First-principles data

DD-r²SCANH gives rhombohedral LiGeF3 in R3m a calculated lowest direct bandgap of 8.277 eV.